Simulation summary

tetragonal Be₂ZnMgS₄ [I4̄] was studied in HSE06 hybrid DFT, where its net magnetization equals 0.00 μB/atom.
TiNb3O6 [R-3] was studied in r2SCAN meta-GGA, where its ρ_calc equals 5.37 g/cm3, its energy relative to competing phases equals -53 meV per atom and its cohesive energy equals 6.87 eV atom⁻¹.